{"formula": "Ru(0001)-(2×2) with 0.25 ML of O in hcp sites", "case": "intact adsorbed 2,2,6,6-tetramethyl-3,5-heptanedione (enol), adsorption density 0.57 nm⁻²", "xc": "r2SCAN on r2SCAN+rVV10 geometries", "Φ_(surface+adsorbate) [eV]": 4.11}